{"compound": "bixbyite indium oxide", "space_group": "Ia-3", "system": "pair made of a hafnium-on-indium substitution and the oxygen self-interstitial, charge +1, on the In site with 6 O at 2.13 to 2.23 Å", "method": "r²SCAN", "net atomic charge from Bader analysis for one In atom 3.0 Å from the center of the defect [e]": 1.94, "net atomic charge from Bader analysis for one O atom 3.1 Å from the center of the defect [e]": -1.32, "net atomic charge from Bader analysis for one In atom 3.2 Å from the center of the defect [e]": 1.95, "net atomic charge from Bader analysis for one In atom 3.4 Å from the center of the defect [e]": 1.94, "net atomic charge from Bader analysis for one O atom 3.5 Å from the center of the defect [e]": -1.28, "avg. Bader charge (2 O sites, 3.6 Å from defect center) [e]": -1.27}
{"compound": "amorphous HfO2 surface bearing 6.7 OH groups per nm²", "system": "reaction [C6H6N]* + MoO2Cl2 → Cl* + [C6H6N]MoO2Cl at a full inhibitor layer of aniline (bound by aniline + OH* → C6H6N* + H2O; 4.2 per nm²), less one molecule per cell,, 1.19 nm² cell", "method": "HSE06-D3(BJ)//r2SCAN+rVV10", "remark": "not checked against measurements; from a constrained structure, not a true saddle; one patch of a glass that a learned potential made; the constraint may raise the top", "TS energy relative to separated reactants [eV]": -0.05, "activation energy Ea referenced to the adsorbed state [eV]": 1.23}
{"compound": "amorphous SiOCN (hydrogen content 11 at.%, cell composition Si40O40N18C10H14)", "system": "reaction Si-N + H2O → Si-OH + H-N of one molecule with one Si-N bond, at one 1.72 Å bond picked as typical, with the attacked Si bonded to 2 O and 2 N, and the leaving N to 3 Si at angles of 122° and 127° to the bond", "method": "r2SCAN on r2SCAN+rVV10 geometries", "remark": "the same calculation in r2SCAN+rVV10 missed its lab check on reaction energies; the glass is a bond-switching model; the attacked bond doesn't fully break", "energy of reaction from the separated gas molecule and glass, negative when energetically favored [eV]": 1.24}
{"compound": "Ga-substituted AlN in the layered hexagonal phase, kept flat, with Ga at 66.7% cation-site occupancy", "system": "stress-free, one quasi-random Ga32Al16N48 cell", "method": "HSE06 on r2SCAN+rVV10 geometries", "remark": "this method missed its lab check", "computed band gap Eg (counting any defect levels) [eV]": 3.3}
{"compound": "NaCl-type Ga0.75Sc0.25N with La substituting 8.33% of the cations", "system": "stress-free, one quasi-random Ga32Sc12La4N48 cell", "method": "r2SCAN+rVV10", "remark": "this method missed its lab check", "energy above the wurtzite phase [meV per formula unit]": 422.3}
{"compound": "Ca-doped, O-deficient tetragonal ZrO2 (P42/nmc) with Ca on 3.12% of cation sites and compensating vacancies on 1.56% of O sites", "system": "clamped to the polar phase's (111) plane at -2% biaxial strain, in its own lowest orientation, one quasi-random Zr31CaO63 cell", "method": "LDA", "remark": "not checked against measurements", "smallest of the three pseudocubic lattice parameters [Å]": 5.022, "second-longest pseudocubic lattice parameter [Å]": 5.023, "longest pseudocubic axis [Å]": 5.101}
{"compound": "amorphous Si3N4 with 4.3 NH2 and 4.3 NH per nm²", "system": "inhibitor layer of benzaldehyde (bound by benzaldehyde + H* → C7H7O*), 1.16 nm² cell", "method": "ωB97M-V//r2SCAN+rVV10", "remark": "r2SCAN+rVV10 missed its lab check on layers' densities and losses; one patch of a glass that a learned potential made; the slab has a lower form; this layer may not form", "reaction energy per added molecule from 0 to 0.9 per nm² [eV]": -1.10, "reaction energy per added molecule from 0.9 to 1.7 per nm² [eV]": -1.04, "reaction energy per added molecule from 1.7 to 2.6 per nm² [eV]": -0.96, "reaction energy per added molecule from 2.6 to 3.4 per nm² [eV]": -1.07, "reaction energy per added molecule from 3.4 to 4.3 per nm² [eV]": -0.97, "reaction energy per added molecule from 4.3 to 5.2 per nm² [eV]": 0.30}
{"compound": "reaction Ru(Me-amd)2(CO)* → Ru(Me-amd)(CO)* + Me-amd* on Ru(10-11)", "system": "Me-amd: N,N'-dimethylacetamidinate", "method": "RPBE//rev-vdW-DF2", "remark": "this method puts whole depositions too far uphill; close to its periodic image, so may depend on the cell's size", "reaction energy relative to isolated adsorbed species, without coadsorbate interactions [eV]": -0.35}
{"compound": "amorphous InGaZnO4 surface bearing 6.9 OH groups per nm²", "system": "reaction HfCl4 → HfCl3* + Cl* at a full inhibitor layer of aniline (bound by aniline + OH* → C6H6N* + H2O; 4.3 per nm²), less one molecule per cell,, 1.16 nm² cell, gas at 10 Pa", "method": "transition-state theory on r2SCAN+rVV10", "remark": "not checked against measurements; from a constrained structure, not a true saddle; one patch of a glass that a learned potential made; the product can fall back, so it assumes a further step that takes 1 s; the slab has a lower form; with estimated vibrations", "log10 of net reaction events per site per second at 150 °C, disregarding competing reactions": -1.9, "log10 of net reaction events per site per second at 250 °C, disregarding competing reactions": -3.9, "log10 of net reaction events per site per second at 350 °C, disregarding competing reactions": -5.5}
{"compound": "an N dangling bond (backed by two Ga and one Al) near the interface of Si3N4 on the polar faces of Al0.25Ga0.75N", "system": "1.0 Å into the Al0.25Ga0.75N from interface 2, the N face, (000-1), of Al0.25Ga0.75N against Si3N4, total charge 0, reaction: N• + H2 → N-H + H", "method": "r2SCAN+rVV10", "remark": "one path at one site in one model; the bonds that change differ from those named; the released atom ends up bonded, not free; an end point may not be fully relaxed; the path dips below its start; not checked against measurements", "initial-state energy, EIS, with the lone neutral dangling bond and H2 in the gas phase as the energy zero [eV]": 0.39}
{"compound": "gaseous Zr(CH2SiMe3)Cl3⁺", "system": "doublet, rearranged, cation of: trichloro(trimethylsilylmethyl)zirconium", "method": "ωB97X-D3(BJ)", "ZPVE [eV]": 3.834}
{"compound": "amorphous In-Ga mixed oxide with a molar In-to-Ga ratio of 1:2", "system": "Ga atom (bonded to 4 O; 3.70 Å from the defect) at an O vacancy holding two H (charge +2; as one H on metal and a hydroxyl; the missing O was bonded to 1 In and 2 Ga; nearest metals Ga at 1.8 Å, In at 2.1 Å, Ga at 2.2 Å, In at 3.3 Å and Ga at 3.6 Å)", "method": "HSE06 on r2SCAN geometries", "remark": "such values missed their lab check; a learned potential made the glass; the structure isn't a minimum in HSE06", "C_Q (e²qQ/h) of ⁷¹Ga [MHz]": -13.1}
{"compound": "antipolar orthorhombic (Pbca) ZrO2 with La on 6.25% of the cation sites, Ce on 3.12% of the cation sites and compensating vacancies on 1.56% of the O sites", "system": "stress-free, one quasi-random Zr29La2CeO63 cell", "method": "r2SCAN+rVV10", "mean La charge state from Bader partitioning, positive for electron loss [e]": 2.14, "mean Zr charge state from Bader partitioning, positive for electron loss [e]": 2.68, "mean Ce charge state from Bader partitioning, positive for electron loss [e]": 2.41, "mean O charge state from Bader partitioning, positive for electron loss [e]": -1.34}
{"compound": "gas-phase dissociative electron attachment e⁻ + Hf(NMe2)2(OMe) → Hf(NMe2)2 + OCH3⁻", "method": "PBE0-D3(BJ)//ωB97X-D3(BJ)", "remark": "not checked against measurements", "thermochemical threshold Eth(0 K) [eV]": 3.53}
{"compound": "2H-molybdenum disulfide", "system": "pair made of a carbon-on-sulfur substitution and a chlorine-on-sulfur substitution, 2H polytype, at the measured lattice, charge -1, C3v symmetry, local vibrational mode: the 2nd highest of 2", "method": "RPBE", "harmonic vibrational frequency [cm-1]": 593}
{"compound": "adsorbate-free Mo(110)", "system": "O atom (in CO; bonded to C, and to 2 Mo of the surface) of the adsorbed product of the step CoCp(CO)2 → Co(C5H5)(CO)* + CO*, coverage 0.89 per nm²", "method": "PBEsol ΔSCF on r2SCAN+rVV10 geometries", "remark": "its lab check passed, but had no case like this; the product may have lower forms", "BE(O 1s) relative to the Fermi edge with single-line experimental calibration [eV]": 531.85}